Task: estimate the PBEsol ΔSCF on HSE06 geometries result for an As atom (bonded to 1 Si at 2.42 Å, 1 Ga at 2.49 Å and 1 In at 2.67 Å; bonded to the added Si; 0.6 Å into the In0.5Ga0.5As from the interface) at a Ga dangling bond (backed by three As) with Si in place of the Ga (charge +1; spin moment 1 μB; 1.0 Å into the In0.5Ga0.5As from the interface) in a stack of Al2O3/In0.5Ga0.5As(110) stack (remark: atoms' shifts narrowly missed their lab check; one small model of the interface; the alloy is an ordered stand-in).
Answer: As 3d initial-state shift with respect to the average binding energy in the interior of the In0.5Ga0.5As without the defect 0.25 eV and screening part of ΔBE(As 3d) vs. avg. BE inside defect-free In0.5Ga0.5As -0.01 eV